Formula, Space group, Functional, Result
Cu2SnTe3, Pm, rev-vdW-DF2, atomic volume 25.8 A^3/atom
AgAuF4, I4/mcm, r2SCAN+rVV10, maximum Brillouin figure of merit n⁷p²/(ρv) 4502.6 10⁻⁹ m² s/kg; orientation-averaged dn/dp 41.01 10⁻³ per GPa; max. stress optical coefficient (SOC) 58 per TPa; largest longitudinal-mode acousto-optic figure of merit 205.69 10⁻¹⁵ s³/kg
SrRu2Si2, I4/mmm, GGA-PBEsol, electron-phonon-coupling-weighted log-average phonon energy 21.2 meV; twice the first moment of the Eliashberg function α²F(ω) 177 meV²
Hg3IrF6, P-31m, optB86b-vdW, enthalpy of formation -1.24 eV per atom